DFT results

wolframite-type GaTaO4; PET-OMAD-S (machine-learned potential); lowest q = 0 optical phonon frequency ν_opt (minus sign if imaginary) 116.0 cm^-1
VPt5 [P4/mmm]; PET-OMat-S (machine-learned potential); formation energy from the elements -0.3 eV atom⁻¹
InGa3As3Sb [P3m1]; DFT-LDA (remark: doubtful: it includes the strain energy of another functional's geometry); formation energy from the elements -0.2 eV atom⁻¹
CuIn2BiSe2 [I-4m2]; DFT (PBEsol); formation energy from the elements -0.2 eV atom⁻¹